Pd$_{3}$PtP$_{2}$Te$_{6}$ (space group P$\bar{3}$m1) by DFT-PBEsol -> electronic DOS in a window of about ±0.4 eV centered on the Fermi energy 0.385 states/eV per atom, E$_{mix}$ (ref. Pd$_{2}$PTe$_{3}$ and Pt$_{2}$PTe$_{3}$, both P$\bar{3}$m1) 7.214 meV/atom
ordered Pt$_{3}$Ge$_{1.5}$Si$_{0.5}$(0 1 0) slab (space group Amm2), 5.2-Å-thick slab by PET-OMat-S (machine-learned potential) -> specific surface energy 1.02 J/m2
ordered Hg$_{0.25}$Zn$_{0.75}$S (space group P3m1) by PET-OMAD-S (machine-learned potential) -> volume 20.6 Å3/atom
YAu2Al4Si (space group P4/nmm) by DFT-PBEsol -> electronic DOS in a window of about ±0.4 eV centered on the Fermi energy 0.232 states/eV per atom
lithium silver aluminum sulfide (LiAgAl$_{2}$S$_{4}$) (space group I$\bar{4}$) by DFT-PBEsol -> elastic tensor component C$_{33}$ 74.45 GPa, elastic tensor component C$_{44}$ 30.78 GPa, isotropic Poisson ratio (VRH) 0.334, longitudinal sound velocity v$_{l}$ (polycrystalline) 5.362 km/s, S-wave velocity of the polycrystalline material 2.678 km/s, θ$_{D}$ from elastic constants 329.0 K
HfTiMoCo (space group F-43m) by v2-sregTM -> electronic DOS in a window of about ±0.4 eV centered on the Fermi energy 0.924 states/eV per atom
SrAu2Cu (space group R-3m), (10-10) surface, 3.8 Å film by DFT-HSE06 -> computed band gap E$_{g}$ 0.00 eV
chromium rhodium carbide (Cr$_{2}$Rh$_{2}$C) (space group R$\bar{3}$m), (10$\bar{1}$1) surface, 4.7-Å-thick slab by DFT-r2SCAN (remark: doubtful) -> specific surface energy 2.15 J/m2
HBiSe$_{2}$O$_{6}$, neutral Vac$_{\mathrm{Se}}$ defect (site 1 of 2) in a sheet, 30-atom simulation cell by HISS (remark: doubtful) -> IP 6.91 eV
intermetallic Zr$_{4}$CuAu$_{3}$In$_{4}$ (space group P$\bar{4}$3m) by DFT-r2SCAN -> calculated density 9.325 g/cm^3, average distance from each atom to its closest neighbor 2.735 Å, cell parameter a 6.409 Å, mean separation ⟨d⟩ between gold and its 8 closest neighbors 2.795 Å, mean separation ⟨d⟩ between copper and its 8 closest neighbors 2.719 Å
RbPtO$_{6}$I(11$\bar{2}$0) slab (space group P312), 7.8-Å-thick slab by r2SCAN+D3(BJ) -> electron affinity 5.21 eV
Sc$_{6}$Te$_{3}$S$_{2}$ (space group C2) by HSEsol+SOC -> volume 22.5 Å3/atom
ordered Mg$_{0.25}$Cd$_{0.25}$Zn$_{0.5}$O (space group P$\bar{4}$2m), neutral Zn$_{\mathrm{Mg}}$ defect, 32-atom simulation cell by DFT-HSE06 -> computed largest gap near E$_{F}$ 2.272 eV, computed energy gap between occupied and unoccupied states 2.272 eV
intermetallic PtCu$_{4}$ (space group I4/m) by DFT-PBEsol -> softest optical mode frequency at q = 0 (negative if unstable) 135.8 cm⁻¹
scandium titanium phosphide (ScTiP) (space group P4/nmm), (1 0 1) surface, 13.1-Å-thick slab by DFT-PBEsol -> specific surface energy 2.29 J/m2
scandium titanium nitride (ScTiN) (space group Pnma), (1 0 0) surface, 8.0-Å-thick slab by MS-PBEl (remark: doubtful: the cells may differ in a second way, such as a distortion that only some of them made, so their differences needn't come from the stated change) -> WF 3.08 eV